According to rev-vdW-DF2, CH3OH on Mo(321) has a ZPE change on adsorption of 0.04 eV, a q_Bader(ads) of -0.05 e, a ΔWF on adsorption, 1.11 nm² per adsorbate of -0.77 eV and an ω_max of the adsorbate (harmonic) of 3150 cm⁻¹.
According to rev-vdW-DF2, Ti(N(CH3)2)4 adsorbed on Si-terminated C49-TiSi2(021) (axes a < c < b) has a ZPE change on adsorption of 0.18 eV, a q_Bader(ads) of -0.55 e, a ΔWF on adsorption, 1.9 nm² per adsorbate of -1.23 eV and an ω_max of the adsorbate (harmonic) of 3046 cm⁻¹.
At the rev-vdW-DF2 level, RuO2 on Ru(10-15) shows a ZPE change on adsorption of 0.04 eV, a q_Bader(ads) of -1.02 e, a ΔWF on adsorption, 1.35 nm² per adsorbate of 0.23 eV and an ω_max of the adsorbate (harmonic) of 615 cm⁻¹.
According to rev-vdW-DF2, RhF4 adsorbed on Si-terminated MnP-type RhSi(011) (axes b < a < c) has a ZPE change on adsorption of 0.02 eV, a q_Bader(ads) of -1.89 e, a ΔWF on adsorption, 1.58 nm² per adsorbate of 0.38 eV and an ω_max of the adsorbate (harmonic) of 523 cm⁻¹.
At the rev-vdW-DF2 level, HF on Ni/Si-terminated NiSi(111) shows a ZPE change on adsorption of 0.03 eV, a q_Bader(ads) of -0.08 e, a ΔWF on adsorption, 1.16 nm² per adsorbate of 0.35 eV and an ω_max of the adsorbate (harmonic) of 3525 cm⁻¹.